common salt (No. 225), tensile loading in the [111] direction, uniaxial stress state by DFT (PBEsol) (remark: past the first instability in r2SCAN) → true stress at 37.5% elongation 11.2 GPa, true stress at 40% elongation 11.5 GPa, true stress at 42.5% elongation 11.8 GPa, true stress at 45% elongation 12.0 GPa, true stress at 47.5% elongation 12.2 GPa, true stress at 50% elongation 12.2 GPa
copper monoiodide (No. 216), tensile loading in the [100] direction, uniaxial stress state by DFT (r2SCAN) → true stress at 1% elongation 0.25 GPa, true stress at 2.5% elongation 0.67 GPa, true stress at 5% elongation 1.42 GPa, true stress at 7.5% elongation 2.19 GPa, true stress at 10% elongation 3.03 GPa, true stress at 12.5% elongation 3.89 GPa
Al3Sc (Pm-3m), L12 structure, in tension along [211], other stresses relaxed by DFT (r2SCAN) → true stress at 1% elongation 1.91 GPa, true stress at 2.5% elongation 4.48 GPa, true stress at 5% elongation 7.97 GPa, true stress at 7.5% elongation 10.4 GPa, true stress at 10% elongation 11.6 GPa, true stress at 12.5% elongation 12.7 GPa
Mo (Im-3m), ordered alloy with Pt on 1 of 16 Mo sites, neutral Mo15Pt cell of symmetry Pm-3m, in tension along [100], other stresses relaxed by DFT (r2SCAN) → true stress at 12.5% elongation 22.5 GPa, true stress at 15% elongation 21.3 GPa
iron monoaluminide (No. 221), tensile loading in the [111] direction, uniaxial stress state by RPBE (remark: past the first instability in r2SCAN) → true stress at 17.5% elongation 25.5 GPa, true stress at 20% elongation 25.8 GPa, true stress at 22.5% elongation 26.1 GPa, true stress at 25% elongation 26.1 GPa, true stress at 27.5% elongation 26.0 GPa, true stress at 30% elongation 25.7 GPa
hafnium(IV) carbide (No. 225), tensile loading in the [110] direction, uniaxial stress state by RPBE → true stress at 1% elongation 4.07 GPa, true stress at 2.5% elongation 9.86 GPa, true stress at 5% elongation 18.6 GPa, true stress at 7.5% elongation 26.3 GPa, true stress at 10% elongation 32.8 GPa, true stress at 12.5% elongation 38.3 GPa
niobium(III) nitride (No. 225), stretched along [111] with all other stress components relaxed to a constant 2 GPa hydrostatic tension, stress and strain in excess of their hydrostatic values by RPBE (remark: in r2SCAN the structure is unstable, or nearly so, even before it's strained) → true stress at 15% elongation 23.8 GPa, true stress at 17.5% elongation 30.1 GPa, true stress at 20% elongation 36.9 GPa, true stress at 22.5% elongation 44.1 GPa, true stress at 25% elongation 51.1 GPa, true stress at 27.5% elongation 57.7 GPa
tantalum(III) nitride (No. 189), ε-phase, tensile loading axis [0001], lateral and shear stresses relaxed by RPBE → true stress at 15% elongation 51.1 GPa, true stress at 17.5% elongation 55.3 GPa
titanium(III) nitride (No. 225), periodically ordered alloy containing 1 Ta_Ti per 8 Ti lattice sites, neutral Ti7TaN8 cell of symmetry Fm-3m, in tension along [100], other stresses relaxed by DFT (r2SCAN) → true stress at 15% elongation 33.5 GPa, true stress at 17.5% elongation 32.3 GPa
zirconium(III) nitride (No. 225), tensile loading in the [110] direction, uniaxial stress state by DFT (r2SCAN) (remark: past the first instability in r2SCAN) → true stress at 37.5% elongation 45.8 GPa, true stress at 40% elongation 45.6 GPa, true stress at 42.5% elongation 45.0 GPa, true stress at 45% elongation 44.1 GPa
boron monoarsenide (No. 216), tensile loading in the [211] direction, uniaxial stress state by DFT (PBEsol) → true stress at 15% elongation 30.2 GPa, true stress at 17.5% elongation 30.7 GPa, true stress at 18.8% elongation 30.3 GPa, true stress at 20% elongation 28.2 GPa
GaN (F-43m), in tension along [100], other stresses relaxed by DFT (r2SCAN) → true stress at 1% elongation 1.83 GPa, true stress at 2.5% elongation 4.70 GPa, true stress at 5% elongation 9.96 GPa, true stress at 7.5% elongation 15.7 GPa, true stress at 10% elongation 21.8 GPa, true stress at 12.5% elongation 28.1 GPa
zirconium disulphide (No. 164), 1T polytype, uniaxial tension along [0001], all other stress components relaxed by optB88-vdW → true stress at 15% elongation 1.64 GPa, true stress at 17.5% elongation 1.58 GPa
carborundum (No. 216), tensile loading in the [210] direction, uniaxial stress state by DFT (r2SCAN) → true stress at 15% elongation 50.3 GPa, true stress at 17.5% elongation 54.7 GPa, true stress at 20% elongation 58.0 GPa, true stress at 22.5% elongation 60.0 GPa, true stress at 25% elongation 61.0 GPa, true stress at 27.5% elongation 61.4 GPa
molybdenum hemicarbide (No. 60), uniaxial tension along [010] in the ζ-Fe2N-type cell (a < c < b), remaining stress components fully relaxed by DFT (PBEsol) (remark: past the first instability in r2SCAN) → true stress at 42.5% elongation 37.5 GPa
Cu3Sn (No. 59), D0a, axes ordered b < c < a, [100] tension with all other stress components relaxed to zero by RPBE → true stress at 1% elongation 0.82 GPa, true stress at 2.5% elongation 1.92 GPa, true stress at 5% elongation 3.31 GPa, true stress at 7.5% elongation 4.23 GPa, true stress at 8.8% elongation 4.65 GPa, true stress at 10% elongation 4.92 GPa